Computed values

rhombohedral ordered MnCo2Ge0.75Si0.25 [No. 166] / r2SCAN / heat of formation -0.33 eV atom⁻¹
trigonal CuTa2S4 [No. 156] / r²SCAN+rVV10 / energy width ΔE of the hyperbolic window 0.28 eV / average interband contribution to Im(ε) in the 800–2500 nm range 2.2